Calculated properties

proton dissociation step [La(H2PO4)(H2O)8]^2+ <=> [La(HPO4)(H2O)8]^+ + H^+ in water, ligand, in any protonation state: phosphate by LC-ωPBE-D3(BJ)/SMD//B3LYP-D4 with no outer waters and a literature proton hydration energy (remark: the same calculation in ωB97M-V/SMD missed its lab check; the method's mean absolute error on like measurements is 4.1 log units) → pKa at 25 °C 6.5
bare TiSi2(001) in the C54 phase, reaction RuCpEt(CO)2 → C9H9O2Ru* + H* (by C-H scission; RuCpEt(CO)2 = dicarbonyl(cyclopentadienyl)(ethyl)ruthenium), 1.57 nm² surface unit cell by r2SCAN+rVV10 (remark: the slab has a lower form) → Bader charge of the reacting Ti atom at the transition state 1.41 e, Bader charge of the reacting C atom at the transition state -0.44 e, Bader charge of the reacting H atom at the transition state -0.50 e
pristine Cu(111), reaction H2 → H* + H*, 0.88 nm² surface unit cell by rev-vdW-DF2//r2SCAN+rVV10 (remark: not checked against measurements) → reaction energy (from the separated reactants to the adsorbed products, with the surface annealed) -0.38 eV
glassy phosphosilicate network of composition Si32P4O74 with 0.125 P atoms per Si, reaction Si-O + HBr → Si-Br + H-O of one molecule with one Si-O bond, attack on Si bonded to 4 O, cleaving one typical 1.61 Å bond to O that bridges 2 Si at 158° by PBE0-D3(BJ) on r2SCAN+rVV10 geometries (remark: the glass is a bond-switching model) → calculated gap of the cell at Γ (before the molecule comes) 7.79 eV, calculated gap of the cell at Γ (with the molecule beside it, before it reacts) 7.23 eV, calculated gap of the cell at Γ (at the transition state) 6.44 eV, calculated gap of the cell at Γ (in the product) 7.37 eV
α-cristobalite SiO2(101) with 4.9 Si-H per nm², recoil ejection of O from the surface, O atom 1.34 Å below the topmost atom, with 2 O-Si bonds to the surface, 12.53 eV recoil along the outward surface normal, 1.63 nm² cell, 0 K, single trajectory by r2SCAN molecular dynamics → kinetic energy of the O along the normal (at 74.47 fs) 0.34 eV, kinetic energy of the O along the normal (at 101.75 fs) 0.26 eV
wurtzite BeO, zinc incorporated on the beryllium sublattice by r2SCAN with HSE06 band edges + a polaron self-interaction correction (remark: not converged with the cell's size; the host's gap may be too narrow) → transition level above valence band (+1/0) 0.91 eV, transition level below conduction band (+1/0) 8.66 eV
WCl5 adsorbed on Si(100)-(2×1), with one OH and one H on each dimer, and every OH on the same side of the row, coverage 0.85 per nm², intact by r2SCAN+rVV10 → deformation energy of the surface 0.36 eV, deformation energy of the adsorbate 0.58 eV, interaction energy of the deformed adsorbate and surface -2.41 eV, nonlocal dispersion term of the adsorption energy -0.49 eV, zero-point energy change on adsorption 0.02 eV, highest harmonic wavenumber of the adsorbate 389 cm-1
N out-diffusion at the Al-terminated θ-CuAl2(001) surface, weakest-bound of 4 N adatoms per supercell (5.5 atoms/nm²), from its preferred site 2.15 to 4.3 Å below the surface to its preferred subsurface site in the top 2.15 Å, others still adsorbed by r2SCAN+rVV10 on rescaled rev-vdW-DF2 geometries (remark: not checked against measurements) → overall barrier (without zero-point energy) 1.15 eV
WZ Al0.67Sc0.33N(0001) between Zr-terminated ZrB2(0001) plates with no voltage across them, single-domain ordered alloy film of 8 cation planes, less abundant cation in zigzag chains, atomically sharp contacts to AlB2-type ZrB2 strained to the film by RPBE on r2SCAN+rVV10 geometries (remark: the same calculation in r2SCAN+rVV10 missed its lab check; carriers spilled into the film in r2SCAN+rVV10, so barriers and fields reflect a pinned band edge, not the interface; includes any change in the interface's bonding) → change in the electron barrier on polarization switching (pointing away from the electrode minus toward it) -1.40 eV
V in Im-3m, coherent twin boundary on (112), after sliding sideways from the ideal structure, under 2% compressive biaxial strain in the plane by r2SCAN (remark: rough) → expansion normal to the fault 0.02 Å
Ga dangling bond (backed by two As and one O) with added H near the interface of Al2O3 on Ga-terminated GaAs(001), 0.5 Å from interface 2 on the GaAs side, bottom cation-terminated GaAs(001) surface in contact with Al2O3 by r2SCAN (remark: one site in one model; shallow levels aren't counted; a lower structure may be missing) → stable charge across the gap of GaAs 0.00 e
V_O–H complex near the a-HfO2/a-In3GaZn2O8 interface, 2.9 Å into the a-In3GaZn2O8 from interface 1 by TASK (remark: one site in one model; the glass itself may hold the carrier; the passivant doesn't stay bonded at the defect; includes a wider rearrangement of the stack; its depth differs with its charge; the same calculation in HSE06 missed its lab check) → transition level above valence band of amorphous In3GaZn2O8 (+3/+1) 1.78 eV
atomic Br adsorbed on N-terminated ε-TaN(10-11) by rev-vdW-DF2 (remark: this method missed its lab check) → adsorption energy (negative if bound) -4.30 eV, formation energy (against HBr(g) and H2(g)) -2.61 eV
a free-standing (110) film of 8 cation layers cut from polar orthorhombic (Pca21) HfO2, polar axis c, at +1.5% biaxial strain, bare by r2SCAN+rVV10 (remark: not checked against measurements; the k-mesh can miss a band edge) → electron affinity (from the bulk band edge, mean of both faces) 1.31 eV
monoclinic ordered In0.125Al0.875N in Cm, no. 8, silicon incorporated on the aluminum sublattice, ordered compound, not a random alloy, Wyckoff site 4b, 4 × N at d_avg = 1.89 Å by HSE06 + a hydrogenic model with r2SCAN's band mass (remark: the host's gap may be too narrow; this method missed its lab check) → transition level above valence band (+1/0) 4.50 eV, transition level below conduction band (+1/0) 0.05 eV
an O vacancy in amorphous Ga-Zn oxide (Ga:Zn = 1:1), mean over samples, Fermi level at the conduction band minimum, against ½O2 by HSE06 (relaxed in HSE06) (remark: a learned potential made the glass; not checked against measurements) → lowest formation energy plus long-range migration barrier (charge +2) 4.95 eV